## WTaSSe$_3$ (#156), neutral tantalum vacancy defect, 24-atom supercell
DFT-PBE results
mean density of states in a window of roughly ±0.4 eV centred on E$_F$: 0.292 states/eV per atom

## Hf$_2$Ta$_2$CN$_3$ (#187)
SCAN results
mean density of states in a window of roughly ±0.4 eV centred on E$_F$: 0.294 states/eV per atom

## NbSiC$_2$ (#186), neutral silicon-on-niobium antisite, 32-atom supercell
BLYP results
mean density of states in a window of roughly ±0.4 eV centred on E$_F$: 0.384 states/eV per atom

## SiGe2C (P-4m2), Ga substituting for Si, 1 in 8
DFT-PBE results
mean density of states in a window of roughly ±0.4 eV centred on E$_F$: 0.140 states/eV per atom